compound & space group & case & functional & remark & result \\
\hline
Rh & Fm$\bar{3}$m, #225 & freestanding 1.21-nm-thick (110)-oriented thin film, 9 atomic planes, ordered array of 9.8 O adatoms per nm² on the upper surface & RPBE on rescaled r2SCAN geometries & functionals differ widely on its moments & density of states at the Fermi level (per atom of the conductor) 1.80 states/(eV atom) \\
W & Im-3m & randomly placed P atoms on W sites, 6.0 per 100 lattice sites & LDA on PBEsol geometries & - & density of states at the Fermi level 0.48 states/(eV atom) \\